Calculated properties

CaCO3·H2O in P31 was studied in r²SCAN+rVV10, where its nearest neighbours (H–O) equals 0.98 Å, its nearest neighbours (C–O) equals 1.27 Å and its nearest neighbours (Ca–O) equals 2.39 Å. YScZn4 in Immm was studied in r2SCAN meta-GGA, where its nearest neighbours (Zn–Zn) equals 2.52 Å, its nearest neighbours (Sc–Zn) equals 2.98 Å and its nearest neighbours (Y–Zn) equals 2.99 Å.